Computed values

YV₂Ru₃ (P4/mmm), under 12 GPa by r2SCAN meta-GGA (remark: doubtful: the average over energy may be far from the value at the Fermi level itself, and can even change the other way) → average DOS within approximately ±0.2 eV of the Fermi level 0.784 states/eV per atom
LuAg₂ (P6/mmm) by DFT (PBEsol) → c13 50.36 GPa, c33 92.73 GPa, c44 24.34 GPa, νH 0.364, speed of sound (longitudinal, polycrystalline) 3.307 km s⁻¹, aggregate shear-wave velocity VS 1.530 km s⁻¹
KAgHgS₂ (C2/m), -1.5% isotropic strain within the (010) plane by HSE06 hybrid DFT → volume per atom 27.4 Å^3/atom
CsRb₂Ag₃As₂ (R3̄m), -4.5% isotropic strain within the (0001) plane by DFT (PBEsol) → effective mass of electrons 0.19 m0
BaIn (Cmcm) by DFT (PBEsol) → formation energy from the elements -0.42 eV/atom
Sc₆Ni₃Zn₃BC₂ (C2/m) by r2SCAN meta-GGA → crystal density 4.833 g/cc, mean nearest-neighbour distance 2.222 Å, cell parameter a 9.851 Å, length of lattice vector b 6.445 Å, length of lattice vector c 7.480 Å, ∠(a, c) of the conventional cell 101.7 degrees
Nb4Ge3 (I4/mmm), on the lattice of Nb4Sn3 by rMS-RPBEl → calculated Eg 0.00 eV
NbRuCoPt (Pmmm), +3% isotropic strain within the (001) plane by WC → calculated Eg 0.00 eV
K2CuAuCl6 (I4/mmm), +1.5% biaxial strain in the (001) plane by r²SCAN0 (remark: doubtful: the step to a band edge, which was taken from another method's bands, may not hold here) → calculated Eg 1.80 eV
Li₃MgRu₄Zn₄ (Cm) by r2SCAN meta-GGA → crystal density 7.297 g/cc, mean nearest-neighbour distance 2.492 Å, cell parameter a 4.985 Å, length of lattice vector b 8.647 Å, length of lattice vector c 7.506 Å, ∠(a, c) of the conventional cell 90.22 degrees
LaBi (P4/mmm) by PET-OMAD-S (machine-learned potential) → volume per atom 31.5 Å^3/atom
Lu2NiGa (P4/mmm) by MACE-MPA-0 (machine-learned potential) → c44 42.18 GPa, νH 0.306, speed of sound (longitudinal, polycrystalline) 3.676 km s⁻¹, aggregate shear-wave velocity VS 1.945 km s⁻¹, elastic-constant Debye temperature TD 239.1 K
Al₆N₂P₃Sb (Pm) by DFT-LDA (remark: doubtful: it includes the strain energy of another functional's geometry) → formation energy from the elements -0.62 eV/atom
La3Y2LuO9 (P3m1), -1.5% biaxial strain in the (10-10) plane by r2SCAN meta-GGA (remark: doubtful) → direction-averaged hole mass mh (harmonic mean) 4.038 m0
PdPt₂Ni₄ (C2/m) by r2SCAN meta-GGA → average DOS within approximately ±0.2 eV of the Fermi level 0.890 states/eV per atom, spin polarization near the Fermi level -62.83 %, largest atomic spin magnetic moment 0.936 μ_B
YAlTa₂O₈ (I4̄) by HSE06 hybrid DFT → crystal density 7.817 g/cc, mean nearest-neighbour distance 1.892 Å, cell parameter a 4.965 Å, length of lattice vector c 10.44 Å, average distance from the Al site to its 8 nearest neighbors 2.266 Å